Calculated properties

orthorhombic C12N8S2 (No. 58); r2SCAN+D4; magnetization M 0.0 μ_B/atom
cubic FeBiSrBaO6 (No. 216); r2SCAN+U; magnetization M 0.0 μ_B/atom
orthorhombic lithium lutetium silicate (LiLuSiO4) (No. 62); HSE; magnetization M 0.0 μ_B/atom
TlAg2SiTe4 (I-42m); r²SCAN; magnetization M 0.0 μ_B/atom
orthorhombic C2N2S3 (No. 62); r2SCAN+D4; magnetization M 0.0 μ_B/atom
K2NaInBi2 (Ibam); r2SCAN+rVV10; magnetization M 0.0 μ_B/atom
hexagonal SnRhTa (No. 194); r2SCAN+rVV10; magnetization M 0.0 μ_B/atom
triclinic MoLi5As3 (No. 2); r²SCAN; magnetization M 0.0 μ_B/atom
orthorhombic Mn2YSrO6 (No. 26); r²SCAN; magnetization M 0.7 μ_B/atom
KLaF4 (I41/amd); r2SCANh; magnetization M 0.0 μ_B/atom
tetragonal MnMg2BaS4 (No. 121); r²SCAN; magnetization M 0.0 μ_B/atom
tetragonal MnRe2Cr2 (No. 139); GGA-PBE; magnetization M 0.0 μ_B/atom